First-principles data

When BaSi4O9 in P-6c2 is calculated with vdW-DF-cx, the enthalpy of formation is -2.91 eV atom⁻¹.

When KNa2YBr6 (potassium sodium yttrium bromide) in No. 146 is calculated with PET-MAD-S 1.6 (machine-learned potential), the enthalpy of formation is -2.10 eV atom⁻¹.